Simulation summary

formula  space group  system  functional  result
tetradymite-type Sb₂SeTe₂  R-3m  -1% isotropic strain within the (11-20) plane  PET-OMAD-S+D3(BJ) (machine-learned potential)  total energy per atom referenced to zero strain 1.250 meV per atom; avg. in-plane stress (+ = tension) -0.747 GPa
Hf3SnSe7Te  P3m1  +2.4% biaxial strain in the (0001) plane, other dimensions held  r²SCAN+rVV10  total energy per atom referenced to zero strain 12.02 meV per atom; avg. in-plane stress (+ = tension) 2.958 GPa
Rb₂SrCaAsP  Pm  +3% axial strain along [100] at fixed cross-section  SevenNet-0+D3(BJ) (machine-learned potential)  total energy per atom referenced to zero strain 2.582 meV per atom; σ (uniaxial, tension positive) 0.757 GPa
CsAs₄N₃O₆  P6/mmm  +1.8% [1-100]/[11-20] shear strain  GGA-PBEsol  total energy per atom referenced to zero strain 0.651 meV per atom; shearing stress 0.659 GPa
In₅GaN₅As  Cm  +1% isotropic strain within the (001) plane  GFN1-xTB (tight binding)  total energy per atom referenced to zero strain 1.036 meV per atom; avg. in-plane stress (+ = tension) 0.999 GPa
WO₃ (tungsten trioxide)  P-42₁m  +1.5% [110]/[001] shear strain  GGA-PBEsol  total energy per atom referenced to zero strain 0.614 meV per atom; shearing stress 0.920 GPa
In₂Al₄As₅Bi  P3m1  -1.5% isotropic strain within the (0001) plane  AM05  total energy per atom referenced to zero strain 4.852 meV per atom; avg. in-plane stress (+ = tension) -2.003 GPa
Hf3Nb3Pt2  Pmm2  -4.5% uniaxial strain along [010]  PET-OMAD-S (machine-learned potential)  total energy per atom referenced to zero strain 29.76 meV per atom; σ (uniaxial, tension positive) -12.14 GPa